DFT results

amorphous HfO2 with 6.7 OH per nm², carrying the product of WCl5 → WCl4* + Cl*, reaction WCl4* + H2 → WHCl3* + HCl, 1.19 nm² cell
functional: r²SCAN+rVV10
remark: one patch of a glass that a learned potential made
length of the new W-H bond in the product: 1.70 Å